{"formula": "α-cristobalite SiO2(101) surface with 4.9 single silanol groups per nm²", "case": "band of the O-H stretch of hydrogen-bonded OH bonded to Si (one mode per cell) at the reacting site before the step O-Hf(OMe)3* + H2S → O-Hf(OMe)2(SH)* + MeOH (earlier: Hf(OMe)4 monomer binds at O-H and loses OMe as MeOH), 1.6 nm² cell", "xc": "PBEsol", "remark": "not checked against measurements", "infrared intensity (per cell, field normal to the surface) [km/mol]": 270}
{"formula": "otherwise clean Si(001)-2×1", "case": "band of the Si-Cl stretch of Cl bonded to Si (one mode per cell) at the reacting site before the step Cl* + H* → HCl(g) (at the two atoms of one dimer (Si-Cl and C-H)), 2.4 nm² cell", "xc": "PBEsol", "remark": "not checked against measurements; rough, from few k-points", "infrared intensity (per cell, summed over both in-plane directions) [km/mol]": 4.7}
{"formula": "(0001) surface of β-Si3N4 bearing 6.0 NH2 and 6.0 NH per square nanometer", "case": "band of the rock of NH2 bonded to Si (mixed with the wag of NH2 bonded to Hf and Si; the highest in wavenumber of 3 such; one mode per cell) at the reacting site after the step N-HfCl(NH2)2* + NH3 → N-Hf(NH2)3* + HCl (earlier: HfCl4 binds at N-H and loses Cl as HCl, then NH3 replaces the grafted group's Cl with NH2, releasing HCl (twice)), 1.5 nm² cell", "xc": "rev-vdW-DF2", "remark": "not checked against measurements; the product may have lower forms", "infrared intensity (per cell, field normal to the surface) [km/mol]": 7.5}
{"formula": "hydroxylated monoclinic HfO2(-111), with 2.3 terminal OH and 2.3 bridging OH per nm²", "case": "band of the rock of CH2 bonded to Al and C (mixed with the Al-C stretch of CH2 bonded to Al and C; the lower in wavenumber of 2 such; one mode per cell) at the reacting site after the step O-H* + AlEt3 → O-AlEt2* + C2H6, 1.3 nm² cell", "xc": "r2SCAN+rVV10", "remark": "not checked against measurements; the product may have lower forms", "infrared intensity (per cell, field normal to the surface) [km/mol]": 0.6}
{"formula": "amorphous InGaZnO4 slab bearing 6.9 OH per square nanometer of surface", "case": "band of the Hf-O stretch of O bonded to Hf and two Zn (mixed with the symmetric Zn-O stretch of O bonded to Hf and two Zn; one mode per cell) at the reacting site before the step O-HfCl3* + H2O → O-HfCl2(OH)* + HCl (earlier: HfCl4 binds at O-H and loses Cl as HCl), 1.2 nm² cell", "xc": "PBEsol", "remark": "not checked against measurements; one small patch, and a learned potential made the glass; other bonds also changed, which the equation doesn't show", "infrared intensity (per cell, field normal to the surface) [km/mol]": 69}
{"formula": "pristine Ru(0001) slab", "case": "band of the C-H stretch of CH3 bonded to Ru and Si (the lower in wavenumber of 2 such; 2 modes per cell) at the reacting site after the step SiHMe3 → SiMe3* + H*, 1.0 nm² cell", "xc": "PBEsol", "remark": "not checked against measurements; the product may have lower forms", "infrared intensity (per cell, field normal to the surface) [km/mol]": 0.1}
{"formula": "pristine Rh(111) slab", "case": "band of the wag of CH2 bonded to C and two Rh (one mode per cell) at the reacting site before the step Et* + H* → C2H6 (earlier: C2H6 dissociates at a bond to H), 1.0 nm² cell", "xc": "rev-vdW-DF2", "remark": "not checked against measurements", "infrared intensity (per cell, field normal to the surface) [km/mol]": 2.9}
{"formula": "Si0.5Ge0.5(100), with OH on each dimer's Si and H on its Ge, on alternate sides of the row", "case": "band of the rock of CH3 bonded to Si (the 3rd highest in wavenumber of 3 such; one mode per cell) at the reacting site after the step O-H* + SiMe3(NMe2) → O-SiMe3* + HNMe2, 1.2 nm² cell", "xc": "PBEsol", "remark": "not checked against measurements; one random arrangement of the alloy; the product may have lower forms; rough, from few k-points", "infrared intensity (per cell, summed over both in-plane directions) [km/mol]": 4.2}
{"formula": "pristine Mo(110) slab", "case": "band of the bend of SiH bonded to four Mo (the lower in wavenumber of 2 such; one mode per cell) at the reacting site after the step SiH2Cl* → SiH2* + Cl* (earlier: SiH2Cl2 dissociates at its bond to Cl), 1.1 nm² cell", "xc": "PBEsol", "remark": "not checked against measurements; the product may have lower forms", "infrared intensity (per cell, field normal to the surface) [km/mol]": 0.0}
{"formula": "pristine W(110) slab", "case": "band of the W-O stretch of O bonded to Mo and three W (mixed with the antisymmetric W-O stretch of O bonded to Mo and three W; antisymmetric Mo-O stretch of O bonded to Mo and three W; the 3rd highest in wavenumber of 3 such; one mode per cell) at the reacting site after the step MoO2Cl* → MoO2* + Cl* (earlier: MoO2Cl2 dissociates at its bond to Cl), 1.1 nm² cell", "xc": "r2SCAN+rVV10", "remark": "not checked against measurements; other bonds also changed, which the equation doesn't show; the product may have lower forms", "infrared intensity (per cell, field normal to the surface) [km/mol]": 0.0}
{"formula": "AlN(10-10) surface with each top-layer Al capped by one OH and each top-layer N by one H", "case": "band of the bend of NH bonded to three Al (the higher in wavenumber of 2 such; one mode per cell) at the reacting site after the step O-H* + HfCl4 → O-HfCl3* + HCl, 0.9 nm² cell", "xc": "PBEsol", "remark": "not checked against measurements; the product may have lower forms", "infrared intensity (per cell, field normal to the surface) [km/mol]": 0.0}